Q: What does HSE06 ΔSCF on r2SCAN geometries give for the O atom (of those within 4 Å) whose 1s level changes most at an O vacancy (charge +2) in amorphous In-Ga-Zn oxide (In:Ga:Zn = 10:1:1) (remark: not checked against measurements; a learned potential made the glass; without the cell's charged background, about 0.2 eV higher per unit of positive charge; some sites aren't minima in HSE06; some sites include a lasting rearrangement of the glass)?
A: The core-level O 1s binding-energy shift (relative to its element's mean in the defect-free film, mean over 33 sites) is 0.29 eV, the core-level O 1s binding-energy shift (relative to its element's mean in the defect-free film, lowest of 33 sites) is -1.12 eV, the core-level O 1s binding-energy shift (relative to its element's mean in the defect-free film, highest of 33 sites) is 1.19 eV, the core-level O 1s binding-energy shift (relative to its element's mean in the defect-free film, mean over the 3 sites where it's bonded to 2 In, 1 Ga and 1 Zn) is 0.44 eV, the core-level O 1s binding-energy shift (relative to its element's mean in the defect-free film, mean over the 6 sites where it's bonded to 3 In) is 0.11 eV and the core-level O 1s binding-energy shift (relative to its element's mean in the defect-free film, mean over the 8 sites where it's bonded to 3 In and 1 Zn) is 0.36 eV.

Q: What does HSE06 ΔSCF give for an O atom (bonded to 3 Hf at 2.09 to 2.17 Å; 4.8 Å from the defect's centre; 3.3 Å into the amorphous HfO2 from the SiO2/HfO2 interface nearest the channel's upper face) at an O vacancy (charge 0; 2.7 Å into the amorphous HfO2 from the SiO2/HfO2 interface nearest the channel's upper face) in a stack of HfO2/SiO2/(001) Si heterostructure (remark: atoms' shifts narrowly missed their lab check; one small model of the interface; includes this model's interface dipole)?
A: The core-level O 1s binding-energy shift (relative to the mean line inside the amorphous SiO2 on the channel's upper face without the defect) is -1.58 eV.

Task: estimate the r2SCAN ΔSCF result for an O atom (neighbours Zn at 1.91 Å (which has 4 O), In at 2.11 Å (5 O), In at 2.15 Å (3 O); 3.48 Å from the defect) at an O vacancy with one H 4.0 Å away (charge -1; as H on metal; the missing O was bonded to 2 In and 1 Ga; the metals nearest to the vacant site are Zn at 1.7 Å, In at 2.0 Å, In at 2.5 Å, Zn at 3.0 Å and Ga at 3.5 Å) in amorphous InGaZnO4 quenched at 270 K/ps (remark: not checked against measurements; a learned potential made the glass; it may ionize in a larger cell; metals trap two of the electrons, and in HSE06 such forms are almost never as stable as charge +1; without the cell's charged background, about 0.2 eV higher per unit of positive charge).
Answer: core-level O 1s binding-energy shift (relative to its element's mean in the defect-free film) -1.43 eV

Q: What does PBEsol ΔSCF on r2SCAN+rVV10 geometries give for an O atom (in C5H7O2; bonded to C; accepting 2 H bonds from O) of reacted acetylacetone (enol) (split into C5H7O2 (on Zr) and H (on O)) on (001)-oriented monoclinic ZrO2 after surface hydroxylation (7.5 × 10¹⁴ OH/cm² in bridging sites) (coverage 0.93 per nm²) (remark: not checked against measurements; other products may be lower)?
A: The core-level O 1s binding-energy shift (relative to O bonded to C in gaseous Hacac) is -1.19 eV.

Q: What does LAK ΔSCF on r2SCAN geometries give for an O atom (of a hydroxyl; neighbours Zn at 1.94 Å (which has 4 O), Zn at 2.03 Å (4 O), Zn at 2.26 Å (4 O); H at 0.983 Å; 0.98 Å from the defect) at interstitial H (charge +1; as a hydroxyl; nearest metals Zn at 2.2 Å, Zn at 2.4 Å, Zn at 2.4 Å, Zn at 2.7 Å and In at 2.7 Å) in In-Zn-O in the amorphous phase (In:Zn at. ratio 1:5) (remark: a learned potential made the glass; includes a lasting rearrangement of the glass; without the cell's charged background, about 0.2 eV higher per unit of positive charge)?
A: The core-level O 1s binding-energy shift (relative to its element's mean in the defect-free film) is 1.67 eV.

Q: What does PBEsol ΔSCF on r2SCAN geometries give for an O atom (bonded to 1 Al at 1.82 Å, 1 Hf at 2.05 Å and 1 W at 2.12 Å; bonded to the added Al; 1.3 Å outside the electrode's outer plane) at Al on W's site (in the electrode's outer plane) in a stack of amorphous HfO2 film with W(110) top and bottom electrodes and 6.2 × 10¹⁴ cm⁻² of extra oxygen (remark: atoms' shifts narrowly missed their lab check; one small model of the interface; the stack has a lower, rebuilt form)?
A: The core-level O 1s binding-energy shift (relative to the same atom without the defect) is -0.26 eV, the initial-state part of the O 1s shift (relative to the same atom without the defect) is -0.50 eV and the final-state (screening) part of the O 1s shift (relative to the same atom without the defect) is 0.24 eV.

Task: estimate the HSE06 ΔSCF on r2SCAN+rVV10 geometries result for an O atom (in C9H17N2O3Ti; bonded to C and O) of the adsorbed product of the step O-Ti(C5H5)(NMe2)2* + O3 → O-Ti(NMe2)2(C5H5O3)* (earlier: TiCp(NMe2)3 binds at O-H and loses NMe2 as HNMe2) on SiO2(101) (α-cristobalite, single SiOH: 4.9 nm⁻²) (coverage 0.61 per nm²) (remark: not checked against measurements; the product may have lower forms; less sure, as electrons probably drifted into a level that the hole pulls down).
Answer: core-level O 1s binding-energy shift (relative to O bonded to O in gaseous O3) -2.40 eV

Q: What does HSE06 ΔSCF on r2SCAN geometries give for an O atom (neighbours Ga at 1.81 Å (which has 4 O), Ga at 1.84 Å (4 O), In at 2.25 Å (6 O)) in amorphous In-Ga oxide (In:Ga = 1:5) (defect-free, quenched sample 8) (remark: not checked against measurements; a learned potential made the glass)?
A: The core-level O 1s binding-energy shift (relative to its element's mean in the defect-free film) is 0.02 eV.